Simulation summary

bare cubic TaN(100), distorted versus methylated amorphous SiO2 (a model of SiOCH), with 2.8 Si-CH3 and 1.4 OH per nm², initial uptake of tricarbonyl(2,3-dimethylbutadiene)ruthenium with no inhibitor, partial pressure of the precursor: 10 Pa; transition-state theory on rev-vdW-DF2//r²SCAN+rVV10 (no better than guessing on published processes) (remark: this method missed its lab check on sticking probabilities; first steps on ideal surfaces, not a film's selectivity; one patch of a glass that a learned potential made; the slab may have a lower form; this approach missed its lab check on selectivity; uptake on SiOCH may be too low; uptake on TaN(100) may be too high); base-10 logarithm of the TaN(100)-to-SiOCH uptake rate ratio at 150 °C: 14.3